Calculated properties

Formula, Symmetry, Functional, Remark, Result
Ni4GeSi3, P21/m, r2SCAN, -, elastic tensor component C46 1.2 GPa
C12H21N2NaS, "P-1, #2", r²SCAN+rVV10, -, elastic tensor component C24 0.6 GPa; elastic tensor component C25 -1.6 GPa; elastic tensor component C26 1.1 GPa; elastic tensor component C34 -0.3 GPa; elastic tensor component C35 2.3 GPa; elastic tensor component C36 -0.9 GPa
AgMg2GaS4, "I-42m, #121", r2SCAN, -, elastic tensor component C11 82.6 GPa; elastic tensor component C12 55.7 GPa; elastic tensor component C13 55.0 GPa; elastic tensor component C33 74.3 GPa; elastic tensor component C44 29.6 GPa; elastic tensor component C66 31.8 GPa
TiRhIrIn, "I-4m2, #119", r2SCAN, -, elastic tensor component C11 296 GPa; elastic tensor component C12 164 GPa; elastic tensor component C13 170 GPa; elastic tensor component C33 314 GPa; elastic tensor component C44 105 GPa; elastic tensor component C66 135 GPa
Ba2CrWO6, I4/mmm, r²SCAN+U, -, elastic tensor component C11 277 GPa; elastic tensor component C12 89.5 GPa; elastic tensor component C13 82.6 GPa; elastic tensor component C33 143 GPa; elastic tensor component C44 63.1 GPa; elastic tensor component C66 88.1 GPa
Ba2Sn3Ge2, "C2/m, #12", r2SCAN, -, elastic tensor component C46 -1.1 GPa
CoIr2Ge4, C2/m, r2SCAN, -, elastic tensor component C46 -5.8 GPa
Sr2Ca2Au, "C2/m, #12", r2SCAN, elastically unstable, elastic tensor component C46 -3.4 GPa
NaFeW2O8 (sodium iron double tungstate), "P2/c, #13", r²SCAN+U, -, elastic tensor component C11 138 GPa; elastic tensor component C12 60.2 GPa; elastic tensor component C13 67.5 GPa; elastic tensor component C22 158 GPa; elastic tensor component C23 69.7 GPa; elastic tensor component C33 236 GPa
Ba2UO2(PO4)2, "C2/m, #12", r2SCAN, elastically unstable, elastic tensor component C46 13.3 GPa
SnSb4O12, "I4/mmm, #139", r2SCAN, -, elastic tensor component C11 256 GPa; elastic tensor component C12 171 GPa; elastic tensor component C13 38.9 GPa; elastic tensor component C33 466 GPa; elastic tensor component C44 70.4 GPa; elastic tensor component C66 98.6 GPa
Sr4TiN4, "P-1, #2", r2SCAN, -, elastic tensor component C11 132 GPa; elastic tensor component C12 53.7 GPa; elastic tensor component C13 49.0 GPa; elastic tensor component C22 143 GPa; elastic tensor component C23 59.6 GPa; elastic tensor component C33 116 GPa
CaPdO3, "P6_322, #182", r2SCAN, -, elastic tensor component C11 140 GPa; elastic tensor component C12 75.8 GPa; elastic tensor component C13 68.9 GPa; elastic tensor component C33 312 GPa; elastic tensor component C44 50.9 GPa
KMnHP3O10, "P-1, #2", r²SCAN+U, -, elastic tensor component C24 0.0 GPa; elastic tensor component C25 -1.0 GPa; elastic tensor component C26 -1.0 GPa; elastic tensor component C34 15.6 GPa; elastic tensor component C35 -15.8 GPa; elastic tensor component C36 -9.3 GPa
CaY2Zn4Si4, Immm, r2SCAN, -, elastic tensor component C11 124 GPa; elastic tensor component C12 48.8 GPa; elastic tensor component C13 46.6 GPa; elastic tensor component C22 179 GPa; elastic tensor component C23 51.5 GPa; elastic tensor component C33 192 GPa
ScPd4Sb, "C2/m, #12", r2SCAN, -, elastic tensor component C46 -11.3 GPa
RhGa2, "Pnma, #62", r2SCAN, -, elastic tensor component C11 226 GPa; elastic tensor component C12 120 GPa; elastic tensor component C13 80.6 GPa; elastic tensor component C22 255 GPa; elastic tensor component C23 107 GPa; elastic tensor component C33 194 GPa
Hf3Ti2Al4, "C2/m, #12", r2SCAN, -, elastic tensor component C44 75.2 GPa; elastic tensor component C55 90.9 GPa; elastic tensor component C66 105 GPa; elastic tensor component C15 -8.9 GPa; elastic tensor component C25 -1.2 GPa; elastic tensor component C35 -10.5 GPa
perovskite-type YRh3B, "Pm-3m, #221", r2SCAN, -, elastic tensor component C11 362 GPa; elastic tensor component C12 110 GPa; elastic tensor component C44 76.2 GPa
Li2SrThF8, I-4, r2SCAN, -, elastic tensor component C11 91.0 GPa; elastic tensor component C12 48.6 GPa; elastic tensor component C13 53.3 GPa; elastic tensor component C33 129 GPa; elastic tensor component C44 30.4 GPa; elastic tensor component C66 25.6 GPa
Er4RhIn, "F-43m, #216", r2SCAN, -, elastic tensor component C11 118 GPa; elastic tensor component C12 45.8 GPa; elastic tensor component C44 35.6 GPa
Ba3Ti4O9, "C2, #5", r²SCAN+U, -, elastic tensor component C44 39.4 GPa; elastic tensor component C55 50.1 GPa; elastic tensor component C66 74.5 GPa; elastic tensor component C15 10.9 GPa; elastic tensor component C25 -11.5 GPa; elastic tensor component C35 -4.3 GPa
NiPt, Pmma, r2SCAN, -, elastic tensor component C44 102 GPa; elastic tensor component C55 8.2 GPa; elastic tensor component C66 93.0 GPa
La8PtAu2, "C2/m, #12", r2SCAN, -, elastic tensor component C44 22.3 GPa; elastic tensor component C55 13.5 GPa; elastic tensor component C66 20.3 GPa; elastic tensor component C15 1.3 GPa; elastic tensor component C25 0.7 GPa; elastic tensor component C35 -6.1 GPa
Sc4C2As, "Cmcm, #63", r2SCAN, -, elastic tensor component C11 249 GPa; elastic tensor component C12 67.9 GPa; elastic tensor component C13 64.7 GPa; elastic tensor component C22 199 GPa; elastic tensor component C23 83.6 GPa; elastic tensor component C33 214 GPa
C7H11Cl4N2Sb, "C2/c, #15", r²SCAN+rVV10, -, elastic tensor component C44 1.0 GPa; elastic tensor component C55 5.5 GPa; elastic tensor component C66 4.2 GPa; elastic tensor component C15 2.9 GPa; elastic tensor component C25 -2.3 GPa; elastic tensor component C35 0.1 GPa
TiMo, Imma, r2SCAN, -, elastic tensor component C44 88.2 GPa; elastic tensor component C55 82.6 GPa; elastic tensor component C66 13.6 GPa
BaAu2Bi2, P21/m, r²SCAN+rVV10, -, elastic tensor component C11 86.4 GPa; elastic tensor component C12 51.2 GPa; elastic tensor component C13 55.1 GPa; elastic tensor component C22 82.9 GPa; elastic tensor component C23 57.1 GPa; elastic tensor component C33 79.5 GPa
Ti4Pd3Cu4, "Immm, #71", r2SCAN, -, elastic tensor component C44 90.1 GPa; elastic tensor component C55 50.8 GPa; elastic tensor component C66 99.5 GPa
La4NiIn12, "Im-3m, #229", r2SCAN, -, elastic tensor component C11 109 GPa; elastic tensor component C12 37.3 GPa; elastic tensor component C44 40.9 GPa
Fe2CoAl2B2, Cmmm, r2SCAN, -, elastic tensor component C44 138 GPa; elastic tensor component C55 171 GPa; elastic tensor component C66 147 GPa
C4H11GaN2S2, "P2_1/c, #14", r²SCAN+rVV10, -, elastic tensor component C46 -0.1 GPa